## vacuum-separated Hf0.5Zr0.5O2 (100) slab containing 3 cation planes and constructed from the non-centrosymmetric orthorhombic structure (space group Pca2_1), [001] polar axis, Hf and Zr on alternating atomic planes, pristine surfaces identified by the unrelaxed slab's polarization
r²SCAN on r²SCAN+rVV10 geometries results
remark: not checked against measurements; the film left that phase as it relaxed, and what it became depends on the search
surface excess energy per unit area relative to the parent crystal, averaged over both sides: 1.490 J/m²
energy with respect to the bulk monoclinic (P21/c) phase: 845.3 meV per cation
difference in vacuum energy level, positively poled face minus negatively poled face: 0.00 eV

## vacuum-separated ZrO2 (001) slab containing 6 cation planes and constructed from the non-centrosymmetric orthorhombic structure (space group Pca2_1), 27 Å² surface cell, each face with 1 O replaced at 2 Cl per O, polar along [001], faces identified by polarization as cut
r²SCAN on r²SCAN+rVV10 geometries results
remark: not checked against measurements; the film left that phase as it relaxed, and what it became depends on the search
excess energy normalised to surface area, averaged over both sides, taking the crystal and free HCl and H2O at 0 K as zero: 1.013 J/m²
excess energy over the bulk monoclinic (P21/c) polymorph and free HCl and H2O molecules at 0 K: 331.3 meV per cation
difference in vacuum energy level, positively poled face minus negatively poled face: -0.01 eV